## SiC2N4 [Pn-3m]
HSE06+BSE results
median energy of the optical transitions: 5.586 eV